Computed values

defect complex of an oxygen vacancy and an added hydrogen atom near the a-HfO2/a-InGaZnO4 heterointerface, in the amorphous HfO2, 5.7 Å away from interface 1
functional: TASK
remark: one site in one model; shallow levels aren't counted; the passivant doesn't stay bonded at the defect; includes a wider rearrangement of the stack
stable charge across the gap of amorphous InGaZnO4: 3 e

W_Ga-H complex near the a-Al2O3/a-InGaZnO4 interface, in the amorphous InGaZnO4, 6.7 Å away from interface 1
functional: HSE
remark: one site in one model; shallow levels aren't counted; includes a wider rearrangement of the stack
stable charge across the gap of amorphous InGaZnO4: 4 e

W_Ga-H complex near the a-SiO2/a-InGaZnO4 interface, in the amorphous InGaZnO4, 6.1 Å away from interface 1
functional: r²SCAN
remark: one site in one model; shallow levels aren't counted; the passivant doesn't stay bonded at the defect; includes a wider rearrangement of the stack
stable charge across the gap of amorphous InGaZnO4: 4 e